Computed values

LiGaGeSe$_{4}$ (I$\bar{4}$) / DFT-r2SCAN / energy of formation: -0.73 eV/atom
NaAlS2 (R-3m) / a calculation of effective masses (r2SCAN on HSE06's structure, without spin-orbit coupling) / hole mass in the lightest direction: 0.82 mₑ / hole mass in the heaviest direction: 14.3 mₑ / holes' distance to the next band at their edge: 0.51 eV / least vertical distance from the electrons' band to the next, near its edge, in r2SCAN: 1.84 eV / holes' least distance to the next band, among the states near their edge: 0.00 eV
Ni$_{2}$Po$_{2}$Cl (P3m1) / DFT-r2SCAN / density: 7.99 g/cm³ / energy above competing phases: 88 meV/atom / cohesive energy: 3.27 eV/atom / states at Fermi level: 0.70 per eV per atom
praseodymium nickel silicide PrNi$_{2}$Si$_{2}$ (I4/mmm) / phonons alone in r2SCAN, at 300 K / mean free path of electrons at 300 K in r2SCAN: 6.9 nm
LiIn(CO$_{3}$)$_{2}$ (C2/c) / DFT-HSE06 / energy of formation: -1.62 eV/atom
intermetallic PaRuSn (Pnma) / DFT-PBEsol / spin polarisation of the current, negative for the minority spin: 0.0 %
cesium zinc gold chloride CsZnAuCl$_{4}$ (C2) / an optimally tuned hybrid (PBE-based) / tuned share of exact exchange at short range: 39.9 % / spread of the Wannier function that it's tuned on: 2.20 Å²
intermetallic Ca$_{5}$Zn$_{4}$Ga (P4/mmm) / r2SCAN, from the optical spectrum / plasma energy of the free electrons: 5.76 eV
intermetallic MgZrIr$_{2}$ (Fm$\bar{3}$m) / DFT-PBEsol / resistivity at 300 K of a square wire 8 nm wide: 68.9 μΩ cm
lithium cadmium titanium oxide Li$_{2}$CdTiO$_{4}$ (I$\bar{4}$2m) / DFT-r2SCAN / energy of formation: -2.40 eV/atom
SrMgSbH (P3m1) / DFT-r2SCAN / hydrostatic piezoelectric coefficient: 25.2 pC/N / least principal strain coefficient in a field along the polar axis: -6.9 pC/N / largest piezoelectric shear coefficient of any cut: 40.0 pC/N / largest coupling of a shear thickness vibration: 17.2 %
Ruddlesden–Popper Cs$_{2}$SnI$_{2}$Cl$_{2}$ / r2SCAN+rVV10 / net moment: 0.00 μB/atom
Ni$_{2}$CrSbO$_{6}$ (R3) / r2SCAN+U / holes' least distance to the next band, among the states near their edge: 0.09 eV / hole mass in the lightest direction: 4.93 mₑ / hole mass in the heaviest direction: 8.08 mₑ / holes' distance to the next band at their edge: 0.34 eV
intermetallic Na$_{4}$CaBi$_{2}$ (R$\bar{3}$m) / DFT-HSE06 / calculated band gap: 0.40 eV
rubidium lithium aluminum hydride Rb$_{2}$LiAlH$_{6}$ (R$\bar{3}$m) / r2SCAN+rVV10 / energy of formation: -0.38 eV/atom
Fe2N (P-3m1) / r2SCAN, from the Fermi surface / mean plasma frequency: 1.98 eV
sodium lead oxide Na$_{2}$Pb$_{2}$O$_{3}$ (C2/m) / DFT-r2SCAN / density-of-states mass of the electrons: 0.80 mₑ / electron mass in the lightest direction: 0.47 mₑ / electron mass in the heaviest direction: 0.82 mₑ / electrons' distance to the next band at their edge: 1.04 eV / density-of-states mass of the holes: 4.48 mₑ / hole mass in the lightest direction: 2.11 mₑ
iridium bromide IrBr$_{3}$ (R$\bar{3}$) / DFT-HSE06 / calculated band gap: 2.86 eV
CaLa$_{2}$GeCl$_{4}$ (R$\bar{3}$m) / DFT-HSE06 / calculated least direct gap: 1.29 eV
strontium thallium arsenide SrTlAs (Pnma) / derived from perturbation theory for the dielectric response (r2SCAN) / largest principal refractive index: 3.82 / mean Born charge of Tl: 1.09 e
AuCu3-type YTl$_{3}$ (Pm$\bar{3}$m) / DFT-r2SCAN / share of sunlight that a flat surface absorbs: 24 % / plasmonic quality −ε1/ε2 at 633 nm: 1.03 / reflectance at 633 nm: 75 % / transmittance of daylight through a film 10 nm thick: 24 %
Sr2Ni5Ge3 (R-3m) / r2SCAN+rVV10 / spin polarisation of the current, negative for the minority spin: 0.0 % / root-mean-square Fermi velocity: 5.62 10⁵ m/s / resistivity times mean free path: 12.7 10⁻¹⁶ Ω m² / resistivity times mean free path, along the best axis: 8.5 10⁻¹⁶ Ω m² / highest plasma frequency of any direction: 5.93 eV / difference between the highest and the lowest plasma frequency: 5.36 eV
intermetallic Mg$_{5}$Ga$_{2}$Sn (P4/mmm) / DFT-r2SCAN / share of sunlight that a flat surface absorbs: 21 % / plasmonic quality −ε1/ε2 at 633 nm: 0.85 / reflectance at 633 nm: 75 % / transmittance of daylight through a film 10 nm thick: 16 % / contrast of the reflectance between polarisations at 633 nm: 2 points / mean ε2 of the transitions between bands from 800 to 2500 nm: 38.8
Rb3Lu(PO4)2 (P-3m1) / DFT-r2SCAN / static permittivity: 10.6
NaGeBr3 (R3c) / r2SCAN+rVV10 / energy of formation: -1.04 eV/atom
potassium barium bismuth oxide KBaBi$_{2}$O$_{6}$ (Fm$\bar{3}$m) / DFT-r2SCAN / density: 7.36 g/cm³ / energy above competing phases: -3 meV/atom / cohesive energy: 4.11 eV/atom / states at Fermi level: 0.07 per eV per atom
Ca$_{2}$Mg$_{2}$GeSi (P4mm) / r2SCAN with independent particles and G0W0's gap, at long wavelengths / long-wave birefringence by independent particles: 0.110 / long-wave refractive index by independent particles: 3.77
In2Sn17 (C2) / r2SCAN+rVV10 / net moment: 0.00 μB/atom
lithium platinum silicide Li$_{2}$PtSi (P6$_{3}$/mmc) / DFT-r2SCAN / energy of formation: -0.67 eV/atom
strontium platinum nitride SrPtN (P4$_{2}$/mmc) / rev-vdW-DF2 / volume: 18.7 Å³/atom
ReTeS (F$\bar{4}$3m) / DFT-HSE06 / calculated band gap: 0.57 eV
vanadium rhenium silicide V$_{2}$ReSi$_{6}$ (C222) / DFT-r2SCAN / volume: 12.6 Å³/atom